Calculated properties

We ran transition-state theory on RPBE//r²SCAN+rVV10 on the etch step (*O)SiF3 + F(g) → *O• + SiF4(g) (F• breaking the last Si-O back bond, from the Si side; once the site has reacted with 2 HF) on α-cristobalite SiO₂(101) with 4.9 F atoms per nm² (in-plane supercell area: 1.63 nm2) (remark: r2SCAN+rVV10 missed its lab check on barriers; a barrierless path may exist; semilocal DFT tends to lower or remove radicals' barriers) and found that its log10 of the rate in s⁻¹ at which a free site reacts over the barrier with the gas at 1 Torr, 25 °C is 2.8, its log10 of the rate in s⁻¹ at which a free site reacts over the barrier with the gas at 1 Torr, 250 °C is 3.4 and its log10 of the rate in s⁻¹ at which a free site reacts over the barrier with the gas at 1 Torr, 600 °C is 3.7.